Calculated properties

| formula | space group | case | theory | remark | result |
|---|---|---|---|---|---|
| bare TiN (100) substrate | - | C atom (in C12H29N3Ta; bonded to N and 3 C) of the adsorbed product of the step Ta(NtBu)(NEt2)3 → Ta(NtBu)(NEt2)2* + NEt2*, surface coverage 0.86 nm⁻² | r²SCAN ΔSCF on r²SCAN+rVV10 geometries | not checked against measurements; the product may have lower forms | initial-state part of the C 1s shift (relative to C bonded to N and 3 C in gaseous Ta(NtBu)(NEt2)3, after adding the adsorbate-free surface's work function) 0.66 eV |
| Mo(110) with one threefold-site O atom per two top-layer Mo atoms (2×1 periodicity) | - | C atom (bonded to H, 2 C and Hf; one of 10 alike) of intact adsorbed HfCp2Cl2, surface coverage 0.89 nm⁻² | r²SCAN ΔSCF on r²SCAN+rVV10 geometries | not checked against measurements | initial-state part of the C 1s shift (relative to C bonded to H, 2 C and Hf in gaseous HfCp2Cl2, after adding the adsorbate-free surface's work function) 1.22 eV |
| uncovered, distorted (100) face of TaN in its cubic phase | - | C atom (in C3H9Si; bonded to 3 H and Si; C-Si 1.92 Å) of reacted SiMe3(NHSiMe3) (split into C3H10NSi (on Ta) and C3H9Si (on Ta)), surface coverage 0.65 nm⁻² | r²SCAN ΔSCF on r²SCAN+rVV10 geometries | not checked against measurements; the thin slab distorts; the surface is metastable, as it has a lower form; the slab is probably too thin, so it may be 0.4 eV off; other products may be lower | initial-state part of the C 1s shift (relative to C bonded to 3 H and Si in gaseous SiMe3(NHSiMe3), after adding the adsorbate-free surface's work function) 0.47 eV |
| hydroxylated hexagonal La2O3(0001) (10.0 OH/nm²) | - | C atom (in C7H11NZr; bonded to H, 2 C and Zr; one of 5 alike) of the adsorbed product of the step O-H* + O-Zr(C5H5)(NMe2)2* → (O)2Zr(C5H5)(NMe2)* + HNMe2 (earlier: ZrCp(NMe2)3 binds at O-H and loses NMe2 as HNMe2), surface coverage 0.83 nm⁻² | r²SCAN ΔSCF on r²SCAN+rVV10 geometries | not checked against measurements; one of several forms of this termination; the surface is metastable, as it has a lower form; the product may have lower forms | initial-state part of the C 1s shift (relative to C bonded to H, 2 C and Zr in gaseous ZrCp(NMe2)3) -0.93 eV |
| OH-terminated m-HfO2(-111) (terminal OH: 2.3 nm⁻², bridging OH: 2.3 nm⁻²) | - | C atom (bonded to 2 C and 2 Co) of intact adsorbed dicobalt hexacarbonyl tert-butylacetylene, surface coverage 0.76 nm⁻² | r²SCAN ΔSCF on r²SCAN+rVV10 geometries | not checked against measurements | initial-state part of the C 1s shift (relative to C bonded to 2 C and 2 Co in gaseous CCTBA) 0.71 eV |
| α-cristobalite SiO2(101) with 4.9 single silanols per nm² | - | C atom (in C8H8O2Ru; bonded to O and Ru; one of 2 alike) of the adsorbed product of the step Ru(chd)(CO)3 → Ru(chd)(CO)2* + CO (chd = 1,3-cyclohexadiene), coverage 0.61 per nm² | r²SCAN ΔSCF on r²SCAN+rVV10 geometries | not checked against measurements; the product may have lower forms | initial-state part of the C 1s shift (relative to C bonded to O and Ru in gaseous Ru(chd)(CO)3) -0.20 eV |
| beta-Ga2O3 | C2/m | C on O's site next to Hf on Ga's site, charge -1, on the Ga site with 6 O at 1.94 to 2.08 Å and the O site with 4 Ga at 1.87 to 2.08 Å, atom: C with 3 Ga at 1.86 to 1.97 Å and 1 Hf at 2.10 Å, part of the defect | r²SCAN ΔSCF | such values missed their lab check | initial-state part of the C 1s shift (relative to interstitial C at charge +4) -10.58 eV |
| clean (111) surface of iridium | - | C atom (bonded to 3 H and C; one of 4 alike) of intact adsorbed Zr(NEtMe)4, surface coverage 0.63 nm⁻² | r²SCAN ΔSCF on r²SCAN+rVV10 geometries | not checked against measurements | initial-state part of the C 1s shift (relative to C bonded to 3 H and C in gaseous Zr(NEtMe)4, after adding the adsorbate-free surface's work function) 1.66 eV |